r²SCAN predicts that NaFe₄Sb₁₂ skutterudite has a shortest Fe–Sb bond length of 2.58 Å and a shortest Na–Sb bond length of 3.44 Å.

r²SCAN predicts that Sr₄CaSi₃ (space group I4/mcm, tetragonal) has an ε_2 at 3 eV excluding the intraband (Drude) term of 11 and an ε_2 at 5 eV excluding the intraband (Drude) term of 5.3.

r²SCAN gives Hf₂WPd (space group P4/mmm, tetragonal) a 5d orbital population per Hf atom (occupied states) of 3.0, a Hf 5d-band center vs. E_F (occupied states) of -2.31 eV, a 5d orbital population per W atom (occupied states) of 5.1, a W 5d-band center vs. E_F (occupied states) of -1.77 eV, a 4d orbital population per Pd atom (occupied states) of 9.2 and a Pd 4d-band center vs. E_F (occupied states) of -3.91 eV.

r2SCAN+U predicts that RbNiScF₆ (space group Imma, orthorhombic) has a heat of formation of -3.36 eV atom⁻¹.

r2SCAN+rVV10 predicts that Bi₂WO₄(TeO₃)₂ (space group C2/c, monoclinic) has a pressure coefficient of the band gap dE_g/dP of -61.1 meV/GPa, a calculated band-gap deformation potential dE_g/d ln V of 3.72 eV, a calculated direct-gap volume deformation potential a_V of 3.19 eV and a bulk modulus (K) of 60.9 GPa.

r²SCAN predicts that AgZnRuF6 (space group P-31c) has an n-type DOS effective mass of 8.6 m_0, a conduction band effective density of states N_c at 300 K of 6.3e+20 per cm³, an energy difference from the first conduction band to the next with the same spin of 1.25 eV, a m_h of 22 m_0, a hole DOS effective mass of 22 m_0 and an effective density of states in the valence band at 300 K of 2.6e+21 per cm³.

r2SCAN+rVV10 gives KNaPt(CN)₄·3H₂O (space group Cc, monoclinic) an energy separation between the two highest valence bands of 2.07 eV.

r²SCAN gives Zr₂CoGa₂ (space group C2/m, monoclinic) a plasma energy of 1.93 eV, a Fermi velocity v_F (rms) of 2.02 ×10⁵ m/s, an interconnect figure of merit ρλ of 29.8 ×10⁻¹⁶ Ω m², a smallest intraband plasma frequency of 1.56 eV, a highest plasma frequency ω_p in any direction of 2.39 eV and a ρλ along the most favorable axis of 20.5 ×10⁻¹⁶ Ω m².